Calculations on a wurtzite AlN(0001) film sandwiched between Ti-terminated TiN(111) electrodes under short-circuit conditions (8 cation planes thick, rock-salt TiN strained to fit the film, abrupt single-domain model, with 2/3 N added for each outermost cation at its top interface, polarized away from the top interface) with LDA on r2SCAN+rVV10 geometries (remark: not checked against measurements; an electrode reconstructed; sensitive to spin in the reference capacitor) yield a change in electron barrier height at the top interface relative to the stoichiometric interface of 0.85 eV.
Calculations on a shorted capacitor of wurtzite Al0.67Sc0.33N (0001) between Ti-ended TiN(111) electrodes (8 cation planes thick, ordered alloy with zigzag chains of the rarer cation, rock-salt TiN strained to fit the film, abrupt single-domain model, with 1/3 H added for each outermost cation at its top interface, polarized toward the top interface) with r2SCAN+rVV10 (remark: not checked against measurements; the electrode is strained by up to 5.6%) yield a change in electron barrier height at the top interface relative to the stoichiometric interface of -0.32 eV.
Calculations on FE Hf0.5Zr0.5O2(111) (Pca2_1) between (111)-oriented platinum plates with no voltage across them (6 cation planes thick, ordered alloy, fcc Pt strained to fit the film, abrupt single-domain model, polarization counted from cubic fluorite, with 1/2 O removed and 1/2 N added for each outermost cation at its top interface, polarized toward the top interface) with TASK on r2SCAN+rVV10 geometries (remark: not checked against measurements; an electrode reconstructed; an electrode reconstructed in the reference capacitor) yield a change in electron barrier height at the top interface relative to the stoichiometric interface of -0.27 eV.
Calculations on a polar Pca2_1 ZrO2(111) slab between the (0001) faces of two ruthenium electrodes shorted together (6 cation planes thick, hcp Ru strained to fit the film, abrupt single-domain model, polarization counted from cubic fluorite, with 1/2 N added for each outermost cation at its top interface, polarized toward the top interface) with PBEsol on r2SCAN+rVV10 geometries (remark: not checked against measurements) yield a change in electron barrier height at the top interface relative to the stoichiometric interface of 0.18 eV.
Calculations on a polar Pca2_1 HfO2(001) slab between the (110) faces of two molybdenum electrodes shorted together (8 cation planes thick, bcc Mo strained to fit the film, abrupt single-domain model, polarization counted from cubic fluorite, with 1/2 O added for each outermost cation at its top interface, polarized toward the top interface) with TASK on r2SCAN+rVV10 geometries (remark: not checked against measurements) yield a change in electron barrier height at the top interface relative to the stoichiometric interface of -0.78 eV.
With r2SCAN+rVV10, we obtain for the short-circuited TaN(111)/Pca2_1-Hf0.5Zr0.5O2(001)/TaN(111) heterostructure with each electrode terminated by its Ta plane (8 cation planes across the film, ordered alloy, misfit taken up by straining the rock-salt TaN, abrupt single-domain approximation, P measured from cubic fluorite, 1/2 H inserted per terminal cation at the top interface, upward polarization) (remark: not checked against measurements; an electrode reconstructed; an electrode reconstructed in the reference capacitor) a change in electron barrier height at the top interface relative to the stoichiometric interface of -0.90 eV.
With r2SCAN+rVV10, we obtain for a wurtzite Al0.67Sc0.33N(0001) thin-film capacitor with its top and bottom Pt(111) electrodes shorted together (8 cation planes thick, ordered alloy with zigzag chains of the rarer cation, fcc Pt strained to fit the film, single domain, with 1/3 O added for each outermost cation at its top interface, polarized away from the top interface) (remark: not checked against measurements; an interface reacted) a change in electron barrier height at the top interface relative to the stoichiometric interface of -0.36 eV.
With TASK on r2SCAN+rVV10 geometries, we obtain for ferroelectric orthorhombic (Pca2_1) Hf0.5Zr0.5O2(001) sandwiched between short-circuited Si-terminated CoSi2(001) electrodes (8 cation planes thick, ordered alloy, fluorite-type CoSi2 strained to fit the film, abrupt single-domain model, polarization counted from cubic fluorite, with 1/2 H added for each outermost cation at its top interface, polarized toward the top interface) (remark: not checked against measurements; the electrode is strained by up to 5.1%) a change in electron barrier height at the top interface relative to the stoichiometric interface of -0.63 eV.
With RPBE on r2SCAN+rVV10 geometries, we obtain for the short-circuited IrO2(100)/Pca2_1-Hf0.5Zr0.5O2(001)/IrO2(100) heterostructure with each electrode terminated by its O plane (8 cation planes thick, ordered alloy, rutile IrO2 strained to fit the film, abrupt single-domain model, polarization counted from cubic fluorite, with 1/2 O removed for each outermost cation at its top interface, polarized away from the top interface) (remark: not checked against measurements; the reference film became distorted at an interface) a change in electron barrier height at the top interface relative to the stoichiometric interface of -1.09 eV.
Calculations on a shorted capacitor of polar (Pca21) Hf0.5Zr0.5O2 (001) between Mo(110) electrodes (8 cation planes thick, ordered alloy, bcc Mo strained to fit the film, abrupt single-domain model, polarization counted from cubic fluorite, with Y in place of all the outermost cations and 1/2 O removed for each outermost cation at its top interface, polarized toward the top interface) with LDA on r2SCAN+rVV10 geometries (remark: not checked against measurements) yield a change in electron barrier height at the top interface relative to the stoichiometric interface of -0.56 eV.
Calculations on the short-circuited TiN(111)/Pca2_1-Hf0.5Zr0.5O2(001)/TiN(111) heterostructure with each electrode terminated by its Ti plane (8 cation planes thick, ordered alloy, rock-salt TiN strained to fit the film, abrupt single-domain model, polarization counted from cubic fluorite, with Hf in place of all the outermost cations at its top interface, polarized toward the top interface) with r2SCAN+rVV10 (remark: not checked against measurements; the reference film became distorted at an interface) yield a change in electron barrier height at the top interface relative to the stoichiometric interface of 0.60 eV.
With TASK on r2SCAN+rVV10 geometries, we obtain for FE Hf0.5Zr0.5O2(111) (Pca2_1) between (111)-oriented rhodium plates with no voltage across them (6 cation planes thick, ordered alloy, fcc Rh strained to fit the film, abrupt single-domain model, polarization counted from cubic fluorite, with 1/2 O added and 1/2 H added for each outermost cation at its top interface, polarized toward the top interface) (remark: not checked against measurements) a change in electron barrier height at the top interface relative to the stoichiometric interface of 0.43 eV.
Calculations on the short-circuited TiN(111)/Pca2_1-HfO2(001)/TiN(111) heterostructure with each electrode terminated by its Ti plane (8 cation planes thick, rock-salt TiN strained to fit the film, abrupt single-domain model, polarization counted from cubic fluorite, with 1/2 O added and 1/2 H added for each outermost cation at its top interface, polarized toward the top interface) with TASK on r2SCAN+rVV10 geometries (remark: not checked against measurements) yield a change in electron barrier height at the top interface relative to the stoichiometric interface of -0.18 eV.
With RPBE on r2SCAN+rVV10 geometries, we obtain for a polar Pca2_1 Hf0.5Zr0.5O2(111) slab between the (0001) faces of two ruthenium electrodes shorted together (6 cation planes thick, ordered alloy, hcp Ru strained to fit the film, abrupt single-domain model, polarization counted from cubic fluorite, with Sn in place of all the outermost cations at its top interface, polarized toward the top interface) (remark: not checked against measurements) a change in electron barrier height at the top interface relative to the stoichiometric interface of 0.15 eV.
With TASK on r2SCAN+rVV10 geometries, we obtain for a wurtzite AlN(0001) thin-film capacitor with its top and bottom Pt(111) electrodes shorted together (8 cation planes thick, fcc Pt strained to fit the film, abrupt single-domain model, with 1 N removed and 1 O added for each outermost cation at its top interface, polarized toward the top interface) (remark: not checked against measurements; an electrode reconstructed; an electrode reconstructed in the reference capacitor) a change in electron barrier height at the top interface relative to the stoichiometric interface of -3.19 eV.